Computed values

Crystal  Space group  Case  Theory  Substitution energy [eV]
c-boron phosphide  -  Br_{P}, 1 in 27  DFT-PBEsol  4.93
CdZn₂S₃  P6₃mc  Au_{Zn} (site 2 of 2), 1 in 16  PET-OMat-S (machine-learned potential)  2.26